Simulation summary

La2TcN3 (space group Immm, orthorhombic), no spin / r²SCAN / ΔH_f -1.17 eV atom⁻¹
NiSi2 (space group Fm-3m) / r²SCAN / ΔH_f -0.35 eV atom⁻¹; vs lab value: formation enthalpy = -87 kJ/mol
Th2AlSi2 (space group P4/mbm, tetragonal) / r²SCAN / ΔH_f -0.60 eV atom⁻¹
Fe4Pt (space group R-3m, rhombohedral) / r²SCAN / ΔH_f -0.17 eV atom⁻¹
ScPdSb (space group P6_3/mmc, hexagonal) / r²SCAN / ΔH_f -0.90 eV atom⁻¹
Y6Ir5 (space group I4/mmm, tetragonal) / r²SCAN / ΔH_f -0.81 eV atom⁻¹
MgSnO3 (magnesium metastannate) (space group R3c, rhombohedral) / r²SCAN / ΔH_f -2.31 eV atom⁻¹
Cs2SnBi2 (space group Ibam, orthorhombic) / r²SCAN+rVV10 / ΔH_f -0.44 eV atom⁻¹
SrBe2P2 (space group I4/mmm) / LAK / ΔH_f -0.77 eV atom⁻¹
Rb2Ba6Sb5HO (space group I4/mcm, tetragonal) / r²SCAN / ΔH_f -1.29 eV atom⁻¹
ScIr3Si7 (space group R-3c) / r²SCAN / ΔH_f -0.71 eV atom⁻¹
Mg5O2(AsO4)2 (space group P-1, triclinic), no spin / r²SCAN+U+rVV10 / ΔH_f -2.40 eV atom⁻¹
SrPd2In (space group Pnma, orthorhombic) / r²SCAN / ΔH_f -0.67 eV atom⁻¹
Ni4Au2Si7 (space group P-4m2) / r²SCAN / ΔH_f -0.20 eV atom⁻¹
CsMo3S3 (space group P6_3/m, hexagonal) / r²SCAN / ΔH_f -0.98 eV atom⁻¹
ErAsTe (space group Pnma, orthorhombic) / vdW-DF-cx / ΔH_f -1.22 eV atom⁻¹
ordered Hf0.5Zr0.5Mn2 (space group P6_3mc, hexagonal) / r²SCAN / ΔH_f -0.18 eV atom⁻¹
V3Cr2Ga (space group P-3m1, trigonal) / PBEsol / ΔH_f -0.15 eV atom⁻¹
Nd3CuSi3 (space group Imm2) / r²SCAN / ΔH_f -0.75 eV atom⁻¹
CsCrF4 (space group P-62m, hexagonal) / r²SCAN+U / ΔH_f -3.12 eV atom⁻¹
BiRuTe (space group P21/c) / r²SCAN / ΔH_f -0.22 eV atom⁻¹
Ag6SiF12 (space group R-3) / r²SCAN / ΔH_f -1.83 eV atom⁻¹
FeTi4S8 (space group C2/m, monoclinic) / r²SCAN / ΔH_f -1.43 eV atom⁻¹
Sr6Ni (space group Cmcm) / PBEsol / ΔH_f 0.01 eV atom⁻¹